Calculated properties

orthorhombic SnPb3CGe3 (Amm2)
functional: DFT (PBEsol)
formation energy from the elements: 0.62 eV per atom

C (Fd-3m), (111) surface, 12.3 Å film, hydrogen-capped
functional: DFT (r2SCAN)
E_vac − E_VBM: 3.53 eV

trigonal Ga2Al2N3P (P3m1), selenium-on-phosphorus substitution (Se_{P}), substitution level 1/4
functional: DFT-LDA
density of states within about 0.4 eV of the Fermi energy: 0.089 states/eV per atom

alpha-Bi2Pd (C2/m), (010) surface, 8.5 Å film
functional: DFT (PBE)
vacuum work function: 4.29 eV

tetragonal ordered Sc0.5In0.5N (P4/mmm), (110)-oriented surface, film 11.4 angstroms in thickness
functional: DFT (PBE)
electron affinity (EA): 3.66 eV

Ga2BAs3 (P3m1)
functional: DFT (PBEsol)
remark: doubtful: it includes the strain energy of another functional's geometry
formation energy from the elements: 0.00 eV per atom

tetragonal ordered BaPd2PSb0.5As0.5 (I4mm)
functional: DFT (PBEsol)
volume per atom: 21.6 Å³ per atom

TiMoN2, (10-10) film, about 7 Å thick, with As for the outermost N
functional: DFT (PBE)
vacuum work function: 4.86 eV

zinc-blende BP (F-43m), (110) surface, 6.4 Å film
functional: PET-OMAD-S+D3(BJ) (machine-learned potential)
surface energy: 2.68 J m⁻²

trigonal vanadium diselenide (P-3m1), sheet, 3-layer slab
functional: r²SCAN+D3(BJ)
average distance from each atom to its closest neighbor: 2.468 Å
thickness between the outermost atoms: 15.48 Å
mean layer spacing: 6.180 Å

bixbyite yttrium oxide, scandium-on-yttrium substitution (Sc_{Y}) (site 2 of 2), substitution level 1/16
functional: DFT-LDA
computed largest gap near E_F: 3.938 eV
computed energy gap between occupied and unoccupied states: 3.938 eV
lab value: undoped Y2O3 (Ia-3): band gap 5.6 eV (approximate value)

monoclinic ordered Mg0.5Zn0.5O (Cm), (010)-oriented surface, film 6.6 angstroms in thickness
functional: DFT (PBE)
surface energy: 1.11 J m⁻²